formula  space group  case  functional  remark  smallest-magnitude principal value of the ¹¹B hyperfine tensor [MHz]  principal ¹¹B hyperfine coupling constant with the second-largest absolute value [MHz]  largest-magnitude principal value of the ¹¹B hyperfine tensor [MHz]  core polarisation term of the ¹¹B isotropic HFCC [MHz]
h-BN  P63/mmc  nearest-neighbor Mg_B–C_N pair, at the measured lattice, charge +1, spin 1/2, about Cs symmetry, nucleus: B with 3 N at 1.44 Å, 1.44 Å from the atom with the most spin, mean of 2 alike  DFT-HSE06  in a test radical the isotropic part was over 25% off the all-electron value  0.99  -11.3  -13.6  -0.10